{"compound": "Ta2MoTc", "space_group": "Fm-3m", "method": "r2SCAN", "net magnetization [μ_B/atom]": 0.00}
{"compound": "Nb2SeSCl2", "space_group": "#156", "method": "HSE06", "calculated direct band gap [eV]": 1.28}
{"compound": "potassium barium indium arsenide KBaInAs2", "space_group": "#36", "method": "HSE06", "calculated bandgap energy [eV]": 0.59}
{"compound": "YCuSe2", "space_group": "P3m1", "method": "HSE06", "calculated direct band gap [eV]": 2.49}
{"compound": "calcium nickel phosphide CaNi2P2", "space_group": "#139", "method": "PBEsol", "formation energy per atom [eV per atom]": -0.95}
{"compound": "PdGe2Se4", "space_group": "#10", "method": "r2SCAN+rVV10", "remark": "without LO-TO splitting", "highest-frequency Γ mode without LO–TO splitting [cm^-1]": 315}
{"compound": "Tl2PtCl6 (thallium hexachloroplatinate)", "space_group": "#225", "observed": "density = 5.76 g/cm³ (290 K)", "method": "r2SCAN+rVV10", "theoretical density [g/cm3]": 5.95, "decomposition energy (negative if stable) [meV per atom]": -126, "cohesive energy of the solid [eV per atom]": 3.12}
{"compound": "mercury tin sulfide Hg2Sn3S8", "space_group": "#166", "method": "r2SCAN, of the electrons alone, at long wavelengths", "birefringence": 0.468, "index of refraction": 2.793}
{"compound": "ruthenium rhodium antimonide RuRhSb2", "space_group": "#11", "system": "pair: Rh Ru", "method": "a learned potential, in random cells that it relaxed and DFT didn't", "ordering energy ΔE_ord from a machine-learned interatomic potential, in cells optimised with that potential and not with DFT [meV per atom]": -3}
{"compound": "NaSrSbF6", "space_group": "P3", "method": "at 0 K, r2SCAN", "largest clamped electro-optic coefficient [pm/V]": 6.05, "n³r^S in the optimum orientation [pm/V]": 24.4, "largest clamped electro-optic figure of merit n³r/ε with ε along the field [pm/V]": 1.96}
{"compound": "CaMg2N2 (calcium magnesium nitride)", "space_group": "#164", "method": "r2SCAN, of the electrons alone, at long wavelengths", "index of refraction": 2.276, "birefringence": 0.095}
{"compound": "Li2NiF4 (lithium tetrafluoronickelate(II))", "space_group": "#74", "method": "r2SCAN+U", "max. atomic moment [μ_B]": 1.74, "magnetisation μ0M [T]": 0.00, "energy change from FM to the most stable non-FM ordering [meV per magnetic atom]": -1}